First-principles data

the dissociation of adsorbed SiCl$_2$(CH$_3$)$_2$ into adsorbed SiCl(CH$_3$)$_2$ and Cl on Ru(0001) was studied in rev-vdW-DF2 (remark: this method missed its lab check), where its transition-state energy relative to the adsorbed reactant equals 0.60 eV and its TS energy vs. gas-phase reactant equals -0.10 eV.
the reaction MoCl* → Mo* + Cl* on Mo(321) precovered with 16.2 Si per nm² (1.11 nm² cell) was studied in r2SCAN+rVV10//rev-vdW-DF2 (remark: the same calculation in rev-vdW-DF2 missed its lab check on clean surfaces' barriers; the surface itself rearranges), where its transition-state energy relative to the adsorbed reactant equals 0.72 eV and its coverage-induced shift of the transition-state energy from its clean-surface value, both relative to the gas phase equals 0.98 eV.